Computed values

crystal & space group & system & method & remark & result & observed \\
\hline
bare Mo(110) & - & MoCl5 adsorbed on a full inhibitor layer of hexafluoroacetylacetone (enol) (bound by Hhfac → C5HO2F6* + ½ H2; 2.6 per nm²), 1.54 nm² cell & r2SCAN+rVV10 & not checked against measurements; the adsorbed precursor has a lower state, perhaps behind a barrier & molecular adsorption energy (negative if bound) -0.62 eV & - \\
monoclinic (P21/c) HfO2 with Ba on 3.12% of the cation sites and Nb on 6.25% of the cation sites & - & stress-free, one quasi-random Hf29Nb2BaO64 cell & GGA-PBEsol & not checked against measurements & mean optical permittivity 5.11 & - \\
amorphous mixed oxide of indium, gallium and zinc in the atomic proportions 10:1:1 & - & O atom (bonded to 3 In and 1 Zn; 2.90 Å from the defect) at interstitial H (charge +1; as a hydroxyl; nearest metals Zn at 2.2 Å, In at 2.6 Å, In at 2.7 Å, In at 2.8 Å and In at 2.9 Å) & LAK on r2SCAN geometries & such values missed their lab check; a learned potential made the glass; the sign means little, as η is near 1 & quadrupole coupling C_Q of ¹⁷O -0.79 MHz & - \\
the reaction Al(CH3)2(Cp)* → Al(CH3)(Cp)* + CH3* on Al/Co-terminated CoAl(110) & - & - & harmonic transition-state theory on RPBE//rev-vdW-DF2 & no saddle, as the path falls straight to the products; the reactant is unbound in this method, so this means little & log10 of the forward rate constant in s⁻¹ (200 °C) 13.0; log10 of the forward rate constant in s⁻¹ (300 °C) 13.1; log10 of the forward rate constant in s⁻¹ (400 °C) 13.1 & - \\
β-silicon nitride & - & Ti$_\text{Si}$-v$_\text{N}$, charge 0, spin 1/2, on the N site with 3 Si at a mean 1.73 Å, about Cs symmetry & DD-PBE0 on HSE06 geometries & - & net spin on all the N atoms 0.16 electrons; net spin on all the Si atoms 0.21 electrons; net spin on all the Ti atoms 0.63 electrons & - \\
amorphous mixed oxide of indium, gallium and zinc in the atomic proportions 5:1:6 & - & In atom (bonded to 5 O; to 4 O without the defect; 3.33 Å from the defect) at an O vacancy holding one H (charge -1; as H on metal; the missing O was bonded to 1 In, 1 Ga and 1 Zn; nearest metals Ga at 1.6 Å, In at 2.2 Å, Zn at 2.9 Å, In at 3.3 Å and In at 3.5 Å) & HSE06 on r2SCAN geometries & such values missed their lab check, which had only other elements; a learned potential made the glass; it may ionize in a larger cell; metals trap two of the electrons, and in HSE06 such forms are almost never as stable as charge +1 & quadrupole coupling C_Q of ¹¹⁵In -291 MHz & - \\
Mo8O23 & P2/c & - & rev-vdW-DF2 & not checked against measurements & energy of formation -2.1 eV/atom & formation enthalpy -5823.8 kJ/mol (298 K) \\
C & Fd-3m & Be on C's site & HSE & - & distance from the Be atom to its nearest neighbour, C (charge +1) 1.69 Å; displacement of the Be atom from the lattice site (charge +1) 0.01 Å; distance from the Be atom to its nearest neighbour, C (charge 0) 1.63 Å; displacement of the Be atom from the lattice site (charge 0) 0.06 Å; distance from the Be atom to its nearest neighbour, C (charge -1) 1.62 Å; displacement of the Be atom from the lattice site (charge -1) 0.07 Å & - \\